compound, system, method, remark, "Al 2p3/2 BE (vs. E_F, one-point calibration to experiment) [eV]"
(2×2) phase of fcc-site O on Ir(111) at 1/4 ML coverage, "Al atom (bonded to 3 N, and to O of the surface) of intact adsorbed Al(NMe2)3, adsorbed at a surface density of 0.98 × 10¹⁴ per cm²", PBEsol ΔSCF on r2SCAN+rVV10 geometries, "its lab check passed, but had no case like this; its calibration, in a metal, may not carry over", 73.12